DFT results

rocksalt yttrium monosulfide in Fm$\bar{3}$m (at a pressure of 2 GPa) was studied in DFT (PBE), where its N(E) within ~0.2 eV of E$_{F}$ equals 0.449 states/eV per atom, its mean Fermi speed equals 8.824 10⁵ m/s, its orientationally averaged unscreened plasma frequency equals 7.044 eV and its directionally averaged resistivity–mean free path product equals 9.668 10⁻¹⁶ Ω m².

rhombohedral hafnium niobium carbide HfNbC$_{2}$ in R$\bar{3}$m was studied in DFT-LDA, where its N(E) within ~0.2 eV of E$_{F}$ equals 0.281 states/eV per atom.

Within DFT-LDA, SnGe3Te4 in Pm is found to have a N(E) within ~0.2 eV of E$_{F}$ of 0.050 states/eV per atom.

L12 TiCo$_{3}$ in Pm$\bar{3}$m was studied in DFT (PBE), where its N(E) within ~0.2 eV of E$_{F}$ equals 1.092 states/eV per atom, its mean Fermi speed equals 2.416 10⁵ m/s, its spin polarisation near the Fermi level equals -82.79 % and its maximum site-projected spin moment equals 1.133 μB.

Within DFT (PBE), hexagonal tantalum chromium nitride Ta$_{2}$CrN$_{3}$ in P$\bar{6}$ is found to have a N(E) within ~0.2 eV of E$_{F}$ of 0.392 states/eV per atom, a spin polarisation near the Fermi level of 71.45 % and a maximum site-projected spin moment of 1.490 μB.

Within DFT (PBE), LaPd2As2 in I4/mmm is found to have a N(E) within ~0.2 eV of E$_{F}$ of 0.341 states/eV per atom, an orientationally averaged unscreened plasma frequency of 4.062 eV, a free-carrier plasma energy in the ab plane of 3.653 eV, a Drude plasma energy ħω_p along the c axis of 4.776 eV, a directionally averaged resistivity–mean free path product of 18.27 10⁻¹⁶ Ω m² and an ab-plane ρ × λ of 22.81 10⁻¹⁶ Ω m².

Cd2Ge in Fm-3m was studied in revTPSS, where its N(E) within ~0.2 eV of E$_{F}$ equals 0.232 states/eV per atom and its mean Fermi speed equals 9.536 10⁵ m/s.

Within DFT (PBE), hexagonal palladium nickel silicide PdNiSi in P$\bar{6}$2m is found to have a N(E) within ~0.2 eV of E$_{F}$ of 0.245 states/eV per atom.

Within r2SCAN meta-GGA, tetragonal ditungsten nitride in P4$_{2}$/mnm is found to have a N(E) within ~0.2 eV of E$_{F}$ of 0.561 states/eV per atom.

Within DFT (PBE), Cu2GeSiO6 in R3 is found to have a N(E) within ~0.2 eV of E$_{F}$ of 0.899 states/eV per atom, a spin polarisation near the Fermi level of -18.36 % and a maximum site-projected spin moment of 0.605 μB.

tetragonal Fe-Pt-Ni compound Fe$_{2}$Pt$_{2}$Ni in I4mm (with the lattice vectors of Fe$_{2}$Co$_{2}$Ni) was studied in vdW-DF-cx, where its N(E) within ~0.2 eV of E$_{F}$ equals 1.052 states/eV per atom, its spin polarisation near the Fermi level equals 2.98 % and its maximum site-projected spin moment equals 2.009 μB.

Within DFT (PBEsol), α-tungsten diphosphide (biaxially strained by +0.5% in the (010) plane) is found to have a N(E) within ~0.2 eV of E$_{F}$ of 0.274 states/eV per atom, an energy difference ΔE with respect to the unstrained lattice of 1.137 meV atom⁻¹ and a half-trace of the in-plane stress tensor (compression negative) of 2.519 GPa.

orthorhombic Ti-Nb-Co compound TiNbCo$_{2}$ in Pmm2 was studied in DFT (PBEsol), where its N(E) within ~0.2 eV of E$_{F}$ equals 0.952 states/eV per atom and its mean Fermi speed equals 2.547 10⁵ m/s.

Within r2SCAN meta-GGA, hexagonal La-Pd compound LaPd$_{5}$ in P6/mmm is found to have a N(E) within ~0.2 eV of E$_{F}$ of 0.795 states/eV per atom.

η-AuSn4 in Ccce (-0.75% biaxial strain in the (001) plane) was studied in DFT (PBEsol), where its N(E) within ~0.2 eV of E$_{F}$ equals 0.427 states/eV per atom and its half-trace of the in-plane stress tensor (compression negative) equals -0.766 GPa.

Within DFT (PBE), tetragonal strontium aluminum lead oxide SrAl$_{2}$PbO$_{6}$ in P4/mmm (at a pressure of 2 GPa) is found to have a N(E) within ~0.2 eV of E$_{F}$ of 0.500 states/eV per atom.